According to mBEEF, a (11-20)-oriented trigonal Rb2NaRhBr6 surface [No. 164] (11.0-Å-thick slab) has an E_vac − E_CBM of 4.40 eV. At the SCAN level, a (010)-oriented orthorhombic Mg2MnGaN4 surface [No. 31] (11.4-Å-thick slab) shows an E_vac − E_CBM of 3.12 eV.